First-principles data

Within r²SCAN, CuIr2Gd2 (Immm, no. 71) is found to have an avg. Im ε_inter for λ from 800 to 2500 nm of 32. Bi3Pd12Ti (P4/mmm, no. 123) was studied in r²SCAN, where its avg. Im ε_inter for λ from 800 to 2500 nm equals 41. SnGaBa (P63/mmc, no. 194) was studied in r²SCAN, where its avg. Im ε_inter for λ from 800 to 2500 nm equals 16. Within r²SCAN, AlAu4Y2Ca (R-3m, no. 166) is found to have an avg. Im ε_inter for λ from 800 to 2500 nm of 48.